Calculated properties

Q: What does r²SCAN give for the (0001) surface plane of NiCo5 (space group P-62m, hexagonal)?
A: The γ_surf is 2.27 J/m^2.

Task: estimate the r²SCAN result for the (110) surface plane of MgNa2GeO4 (space group Pc, monoclinic) (remark: may be polar).
Answer: γ_surf 0.94 J/m^2

Task: estimate the r²SCAN result for the (101) surface of Na2BeSiSe4 (space group I-4) (remark: perhaps lowered by a distortion).
Answer: γ_surf 0.34 J/m^2

Task: estimate the r²SCAN+rVV10 result for the (001) surface of Cu2ZnSnTeSe3 (space group Cm).
Answer: γ_surf 0.46 J/m^2

Q: What does r²SCAN give for the (11-21) surface plane of AlCu3LiSbO6 (space group P6322, hexagonal) (remark: may be polar)?
A: The γ_surf is 1.27 J/m^2.

Q: What does r²SCAN give for the (10-11) surface plane of kappa-phase Mo4Hf9Ge?
A: The γ_surf is 2.30 J/m^2.

Q: What does r²SCAN give for the (111) surface plane of Sc2SiO5 (space group C2/c, monoclinic)?
A: The γ_surf is 1.36 J/m^2.

Task: estimate the r²SCAN result for the (100) surface plane of AlZn2Zr (space group P4/mmm, tetragonal).
Answer: γ_surf 1.88 J/m^2